Simulation summary

Formula & Symmetry & Case & Functional & Remark & Result \\
\hline
Ni7Si4 & P-6m2 & Al substituting for Si (3-fold site), 25% Al & GGA-PBE & doubtful: the average over energy may be far from the value at the Fermi level itself, and can even change the other way & mean density of states in a window of roughly ±0.4 eV centred on E$_F$ 0.529 states/eV per atom \\
In$_3$GaSe$_2$S$_2$ & Pm, No. 6 & - & r2SCAN+D3(BJ) & - & volume per atom 26.7 Å3/atom \\